{"formula": "SnRhS", "sg": "P2_1/c", "xc": "DFT-r2SCAN", "average volume per atom [Å³ per atom]": 18.8}
{"formula": "SnCu2TeSe2", "sg": "Cmc2_1", "xc": "r²SCAN+rVV10", "average volume per atom [Å³ per atom]": 24.6}